| Formula | Symmetry | Case | Theory | Ionisation energy of the B acceptor (EA − E_VBM) [eV] | Deepest defect energy level (above the VBM or below the CBM, whichever is closer) [eV] |
|---|---|---|---|---|---|
| BeGaAl2GeN5 | Cmc21 | B on Ge's site | r2SCAN, against HSE06's band edges | 0.53 | 0.53 |